Computed values

Crystal & System & Theory & Remark & Result \\
\hline
hydroxylated α-Al2O3(0001), with 15.3 bridging OH per nm² & reaction OH* + EtSH → SEt* + H2O (surface group's replacement), 1.37 nm² cell & rev-vdW-DF2//r2SCAN+rVV10 & not checked against measurements; the product isn't quite the equation's & energy of the separated products relative to the separated reactants 2.22 eV; reaction energy from separated reactants to adsorbed products, before desorption 1.36 eV; desorption energy of the gas-phase product 0.87 eV \\
elementary step CHOH* + * → COH* + H* on Al3Ta(110) with Al termination & - & rev-vdW-DF2 & not checked against measurements & reaction energy with each species adsorbed separately 0.68 eV \\
the reaction cyclo[CH2CH2CH2CHCHCH]* → chd* + H* on Mo(111) & chd: 1,3-cyclohexadiene & optB88-vdW//rev-vdW-DF2 & not checked against measurements & reaction energy with each species adsorbed separately -0.37 eV \\
C2H6(ads) → 2 CH3(ads) on CoSi(100) with Co/Si termination & - & r2SCAN+rVV10//rev-vdW-DF2 & not checked against measurements; the slab's lower magnetic state isn't used & reaction energy with each species adsorbed separately -0.20 eV \\
reaction Ru(cyclo[CH2CHCHCHCHCH])(PhEt)* → Ru(PhEt)* + cyclo[CH2CHCHCHCHCH]* on Ru(0001) & PhEt: ethylbenzene & rev-vdW-DF2 & this method puts whole depositions too far uphill & reaction energy with each species adsorbed separately -0.79 eV \\
the reaction SiHCH3* → CH3* + SiH* on Co(0001) & - & RPBE//rev-vdW-DF2 & not checked against measurements & reaction energy with each species adsorbed separately 0.77 eV \\
amorphous SiO2 with 4.1 OH per nm² & reaction O-H* + O-AlEt2* → (O)2AlEt* + C2H6 (later ligand exchange; following O-H* + AlEt3 → O-AlEt2* + C2H6; the grafted Al is bonded to one O and one OH of the surface), 1.45 nm² cell & HSE06-D3(BJ)//r2SCAN+rVV10 & not checked against measurements; one patch of a glass that a learned potential made & reaction energy with products at infinite separation -0.61 eV; energy of reaction to the adsorbed products (desorption not included) -1.13 eV; desorption energy of the gas-phase product 0.53 eV \\
reaction Rh(CH3C(O)CHC(CH2)O)(acac)2* → Rh(acac)2* + CH3C(O)CHC(CH2)O* on Rh(211) & acac: acetylacetonate & r2SCAN+rVV10//rev-vdW-DF2 & this method puts whole depositions too far uphill; the slab's lower magnetic state isn't used & reaction energy with each species adsorbed separately -0.78 eV \\
reaction RhCp(CO)* → Rh(Cp)* + CO* on Al/Rh-terminated RhAl(110) & - & r2SCAN+rVV10//rev-vdW-DF2 & this method puts whole depositions too far uphill & reaction energy with each species adsorbed separately -0.06 eV \\
amorphous Si2N2O & reaction Si-N + H2 → Si-H + H-N of one molecule with one Si-N bond, at one 1.75 Å bond picked as typical, with the attacked Si bonded to 1 O and 3 N, and the leaving N to 3 Si at angles of 119° and 132° to the bond & r2SCAN+rVV10 & this method missed its lab check on reaction energies; a learned potential made the glass & energy of the product minus that of the free molecule plus the empty glass 1.71 eV \\
the reaction CH3F* → CH3* + F* on Ir(111) & - & optB88-vdW//rev-vdW-DF2 & not checked against measurements & reaction energy with each species adsorbed separately -0.39 eV \\
2×1 reconstruction of the clean Ge(001) surface & reaction SiH3CH3(g) → SiH2CH3* + H* (dissociative adsorption; SiH2CH3 goes to the Ga atom and H to the Ge atom) at the two atoms of one dimer (bare Ge and bare Ga), 2.56 nm² cell & rev-vdW-DF2//r2SCAN+rVV10 & not checked against measurements; one fragment hasn't reached its own site; other bonds change too & product energy referenced to the separated reactants 0.08 eV \\
amorphous HfO2 with 6.7 OH per nm² & reaction [C2F3O2]* + Hf(NMe2)4 → NMe2* + [C2F3O2]Hf(NMe2)3* (Hf(NMe2)4 = tetrakis(dimethylamido)hafnium) at a full inhibitor layer of CF3COOH (bound by CF3COOH + OH* → C2O2F3* + H2O; 4.2 per nm²), less one molecule per cell,, 1.19 nm² cell & HSE06-D3(BJ)//r2SCAN+rVV10 & not checked against measurements; in the adsorbed product the ligand only bridges to the surface; one patch of a glass that a learned potential made & reaction energy from the separated reactants to the adsorbed products -0.42 eV \\
Si(100)-(2×1), with one H on each dimer atom, carrying the product of Mo(CO)6 → Mo(CO)5* + CO & reaction Mo(CO)5* + H2 → Mo(CO)4(H2)* + CO, 1.18 nm² cell & optB88-vdW//r2SCAN+rVV10 & not checked against measurements & reaction energy from the separated reactants to the adsorbed products 1.02 eV; reaction energy between isolated reactants and isolated products 1.16 eV; E_des of the gaseous product 0.14 eV \\
the reaction Al(CH3)Cl* → Al(CH3)* + Cl* on Cu(111) & - & r2SCAN+rVV10//rev-vdW-DF2 & this method puts whole depositions too far uphill & reaction energy with each species adsorbed separately 0.07 eV \\
non-crystalline SiCN hydrogenated to 39 at.% H (cell formula Si36N22C28H54) & reaction Si-CH3 + H2 → Si-H + CH4 of one molecule with one Si-CH3 bond, at one 1.88 Å bond picked as typical, with the attacked Si bonded to 4 C, and the leaving C to 3 H and 1 Si at angles of 107°, 113° and 115° to the bond & rev-vdW-DF2 on r2SCAN+rVV10 geometries & the same calculation in r2SCAN+rVV10 missed its lab check on reaction energies; the glass is a bond-switching model & overall reaction energy from the separated molecule and glass to the reacted glass and gaseous by-product (negative if exothermic) -0.19 eV \\
Cu2O(100) with 5.6 bridging OH per nm² (a model of copper's native oxide) & reaction Ru(cymene)(chd) → Ru(cymene)* + chd (with one of the surface's OH pulled off it and onto the Ru in the product's settled form; Ru(cymene)(chd) = (1,3-cyclohexadiene)(p-cymene)ruthenium), 1.43 nm² cell & rev-vdW-DF2//r2SCAN+rVV10 & not checked against measurements & reaction energy from the separated reactants to the adsorbed products 0.40 eV; reaction energy between isolated reactants and isolated products 1.06 eV; reaction energy from the separated reactants to the separated products, with the surface annealed 0.92 eV; E_des of the gaseous product 0.66 eV \\
reaction Al(CH3)2Cl* + IrF6* → Al(CH3)2ClF* + IrF5* on the Al/Ir-terminated IrAl(110) surface & - & optB88-vdW//rev-vdW-DF2 & this method puts whole depositions too far uphill; the surface itself rearranges & reaction energy with each species adsorbed separately -2.27 eV \\
hydroxylated (-111) surface of monoclinic ZrO2, with 4.5 bridging OH groups per nm² & reaction O-H* + Ru(tmm)(CO)3 → O-Ru(CO)3(tmm·H)* (Ru(tmm)(CO)3 = tricarbonyl(trimethylenemethane)ruthenium) at a full inhibitor layer of butanal (bound by butanal + H* → C4H9O*; 3.0 per nm²), less one molecule per cell,, 1.33 nm² cell & r2SCAN+rVV10 & not checked against measurements & reaction energy from the separated reactants to the adsorbed products -0.52 eV \\
β-Si3N4(0001) surface with OH and NH densities of 6.0 and 6.0 nm⁻², respectively & reaction N-H* + MoOF4 → N-MoOF3* + HF, 1.50 nm² cell & r2SCAN+rVV10 & not checked against measurements; other bonds change too; the slab has a lower form & reaction energy between isolated reactants and isolated products 0.05 eV \\
bare W(110) & reaction Mo(MeCp)(CO)2(NO) → O* + C8H7MoNO2* (Mo(MeCp)(CO)2(NO) = dicarbonyl(methylcyclopentadienyl)(nitrosyl)molybdenum) at a full inhibitor layer of acetylacetone (enol) (bound by Hacac → C5H7O2* + ½ H2; 2.7 per nm²), 1.48 nm² cell & rev-vdW-DF2//r2SCAN+rVV10 & not checked against measurements; a spectator ligand has slipped on or left its metal & reaction energy from the separated reactants to the adsorbed products -1.10 eV \\
the reaction CH3CH* → CH3* + CH* on Al/Ni-terminated NiAl(110) & - & r2SCAN+rVV10//rev-vdW-DF2 & not checked against measurements & reaction energy with each species adsorbed separately -0.09 eV \\
the reaction HfCp(NH)* → HfCpN* + H* on Hf/N-terminated HfN(100) & - & optB88-vdW//rev-vdW-DF2 & this method puts whole depositions too far uphill; the program warned about an electronic state & reaction energy with each species adsorbed separately 0.40 eV \\
the reaction CH3CH2C* → CH3CHC* + H* on Si-terminated C49-TiSi2(021) (axes a < c < b) & - & rev-vdW-DF2 & not checked against measurements & reaction energy with each species adsorbed separately 0.31 eV \\
amorphous MoO3, OH coverage 4.1 nm⁻² (native MoOx model) & reaction [C4H9S]* + MoCl5 → Cl* + [C4H9S]MoCl4 at a full inhibitor layer of butanethiol (bound by BuSH + OH* → C4H9S* + H2O; 4.1 per nm²), 1.46 nm² cell & rev-vdW-DF2//r2SCAN+rVV10 & not checked against measurements; one patch of a glass that a learned potential made & reaction energy between isolated reactants and isolated products -0.26 eV \\
CCCCC* → CCC* + C2* reaction on aluminum-terminated γ-TiAl(110) & - & rev-vdW-DF2 & not checked against measurements & reaction energy with each species adsorbed separately 0.17 eV \\
a-SiC:H with 42 at.% H (modeled as Si40C44H60) & reaction Si-Si + H2O → Si-OH + H-Si of one molecule with one Si-Si bond, mean over 3 typical bonds & r2SCAN on r2SCAN+rVV10 geometries & the same calculation in r2SCAN+rVV10 missed its lab check on reaction energies; the glass is a bond-switching model; many such bonds gave no path & energy of the product minus that of the free molecule plus the empty glass 0.24 eV \\
otherwise H-passivated Si(001)-(2×1) surface with the first atom dimerized with a single Sb atom & reaction Cl* + H* → HCl(g) (recombinative desorption) at neighbouring atoms of two dimers in one row (Si-Cl and Si-H), no H on Sb, 2.36 nm² cell & ωB97M-V//r2SCAN+rVV10 & not checked against measurements & reaction energy with products at infinite separation 3.55 eV \\
splitting of chemisorbed SiH3Cl into adsorbed SiH2Cl and a hydrogen adatom on Si-terminated MoSi2(112) with the tetragonal structure & - & rev-vdW-DF2 & not checked against measurements & reaction energy with each species adsorbed separately -1.08 eV \\
loss of one I atom from adsorbed AlI4 to the surface, forming AlI3* and I*, on Al-terminated CuAl2(001) (θ phase) & - & r2SCAN+rVV10//rev-vdW-DF2 & this method puts whole depositions too far uphill; an adsorbate has partly split & reaction energy with each species adsorbed separately -0.32 eV \\
*MoO2(NH3) → *MoO(NH2)(OH) on β-Mo2N(001) (Mo/N termination) & - & r2SCAN+rVV10//rev-vdW-DF2 & this method puts whole depositions too far uphill & reaction energy with each species adsorbed separately 0.22 eV \\
OH-covered wurtzite CoO(0001) (5.7 bridging OH/nm²) as a model for the native oxide on Co & reaction OH* + H2 → H* + H2O, 1.40 nm² cell & r2SCAN+rVV10 & not checked against measurements & reaction energy from the separated reactants to the adsorbed products 0.04 eV; reaction energy between isolated reactants and isolated products 1.33 eV; reaction energy from the separated reactants to the separated products, with the surface annealed 0.99 eV; E_des of the gaseous product 1.29 eV \\